crystal  system  functional  remark  result
regular Si atom (as a self-trapping site) near the interface of Si4O5N2 on Si(001)  0.6 Å into the amorphous Si4O5N2 from interface 1, at a site bonded to 1 N + 3 O, Fermi level at the VBM of Si  HSE  one site in one model; not checked against measurements  formation energy of the 0 charge state from the as-built neutral site 0.00 eV
regular Ge-Ge bond near the GeO2/Ge(001) interface  1.1 Å into the Ge from interface 1, at a site bonded to 3 Ge + 1 O, Fermi level at the VBM of Ge  HSE  one site in one model; not checked against measurements  formation energy of the 0 charge state from the as-built neutral site 0.00 eV
ordinary near-interface As–As bond in Al2O3/In0.5Ga0.5As(001) (As-terminated substrate)  1.2 Å into the In0.5Ga0.5As from interface 1, the upper As-terminated (001) face of In0.5Ga0.5As against Al2O3, at a site bonded to 1 As + 1 Ga + 1 In, Fermi level at the VBM of In0.5Ga0.5As  HISS  one site in one model; not checked against measurements  formation energy of the +2 charge state from the as-built neutral site 0.12 eV; formation energy of the +1 charge state from the as-built neutral site -0.07 eV; formation energy of the 0 charge state from the as-built neutral site 0.00 eV
regular O atom (as a self-trapping site) near the interface of amorphous HfO2 on amorphous In3GaZn2O8  6.2 Å into the amorphous HfO2 from interface 2, at a site bonded to 2 Hf, Fermi level at the VBM of amorphous In3GaZn2O8  HISS  one site in one model; not checked against measurements  formation energy of the +2 charge state from the as-built neutral site -2.98 eV; formation energy of the +1 charge state from the as-built neutral site -1.19 eV; formation energy of the 0 charge state from the as-built neutral site 0.00 eV
regular Si-Si bond near the interface of SiO2 on Si(001) under 1.5% biaxial compression  1.5 Å into the Si from interface 1, at a site bonded to 1 O + 3 Si, Fermi level at the VBM of Si  HISS  one site in one model; a lower state of another sort isn't counted; not checked against measurements  formation energy of the 0 charge state from the as-built neutral site 0.00 eV
regular Si atom (as a self-trapping site) near the interface of HfO2/SiO2 on Si0.75Ge0.25(001) strained to Si  0.9 Å into the amorphous SiO2 from interface 3, the second interface of SiO2 with HfO2, at a site bonded to 4 O, Fermi level at the VBM of Si0.75Ge0.25  HISS  one site in one model; not checked against measurements  formation energy of the 0 charge state from the as-built neutral site 0.00 eV